{"formula": "trigonal KFe₄RuO₈", "sg": "P-31m", "xc": "r2SCAN+U", "volume per atom [Å³/atom]": 12.3}
{"formula": "hexagonal RbTiCl₃", "sg": "P6₃/mmc", "xc": "r2SCAN+rVV10", "maximum on-site magnetic moment [Bohr magnetons]": 1.33, "magnetization [T]": 0.00}